First-principles data

## BaV$_{4}$O$_{8}$ (space group #12)
r2SCAN+U results
remark: the magnetic order is undecided
net moment: 0.46 μB per atom

## AuSbTe (space group #12)
r2SCAN+rVV10 results
bulk modulus: 38 GPa

## ZrNiGa (space group P-62m)
r2SCAN+rVV10 results
energy of formation: -0.70 eV per atom

## HfTiRu$_{2}$ (space group #123)
DFT-r2SCAN results
elongation of the equilibrium shape: 1.03
flatness of the equilibrium shape: 1
mean surface energy of the equilibrium shape: 2.71 J/m²
formation energy of a 5 nm particle: -0.492 eV per atom
sphericity of the equilibrium shape: 0.96

## AgGaTeSe (space group #9)
DFT-r2SCAN results
energy of formation: -0.43 eV per atom

## PbTiO$_{4}$ (space group #109)
r2SCAN+rVV10 results
volume: 12.1 Å³ per atom

## MnFe3O5 (space group Cmcm)
r2SCAN+U results
volume: 10.2 Å³ per atom

## K$_{2}$TlGdI$_{6}$ (space group #5)
DFT-HSE06 results
theoretical band gap: 4.07 eV

## Ca4In2N (space group I41/amd), (103) surface
DFT-r2SCAN results
work function: 2.94 eV

## GeSi$_{7}$ (space group #215)
r2SCAN+rVV10 results
density: 2.75 g/cm³
energy above competing phases: 4 meV/atom
cohesive energy: 4.72 eV/atom

## greenockite (cadmium sulfide)
DFT-r2SCAN results
density: 4.73 g/cm³
energy above competing phases: -417 meV/atom
cohesive energy: 2.81 eV/atom
measured: density = 4.9 g/cm³ (greenockite, 298 K, specific gravity), cohesive energy = 2.84 eV per atom (heats of formation)

## K$_{2}$ZrO$_{3}$ (potassium zirconate) (space group #62)
r2SCAN+rVV10 results
shear modulus: 26 GPa
Young's modulus: 67 GPa

## Li$_{2}$Sn$_{2}$Se$_{3}$ (space group #2)
DFT-r2SCAN results
volume: 27.4 Å³ per atom

## CsLiTeO4 (space group I-4)
DFT-HSE06 results
theoretical least direct gap: 4.91 eV

## Ba$_{3}$InN (space group #127)
DFT-r2SCAN results
energy of formation: -0.52 eV per atom

## Sn$_{4}$SbSe$_{7}$ (space group #8)
r2SCAN+rVV10 results
shear modulus: 17 GPa
Young's modulus: 43 GPa

## CoGeTe (space group Pbca)
DFT-r2SCAN results
density: 8.08 g/cm³
energy above competing phases: 18 meV/atom
cohesive energy: 3.75 eV/atom

## CuZn$_{3}$InS$_{5}$ (space group #20)
DFT-HSE06 results
theoretical least direct gap: 2.18 eV
theoretical band gap with spin-orbit coupling: 2.17 eV
density: 4.31 g/cm³
energy above competing phases: 3 meV/atom

## Gd$_{4}$Co$_{3}$Ga$_{16}$ (space group #123), (111) slab
DFT-r2SCAN results
surface energy: 1.30 J/m²

## Fe$_{3}$GaSn$_{2}$ (space group #191), (0001) slab
RPBE results
adsorption energy of H by RPBE: -0.758 eV
adsorption energy of CO by RPBE: -1.66 eV
adsorption energy of H less that of CO by RPBE: 0.90 eV

## Zr3SiN (space group Cmcm)
r2SCAN+rVV10 results
bulk modulus: 173 GPa

## Ti$_{15}$VO$_{24}$ (space group #1)
DFT-HSE06 results
theoretical band gap: 0.97 eV

## Zn16Be16Te31S (space group Imm2), (111) surface
DFT-r2SCAN results
surface energy: 0.35 J/m²

## Cu2InSe3 (space group Cc), (101) surface
r2SCAN+rVV10 results
surface energy: 0.60 J/m²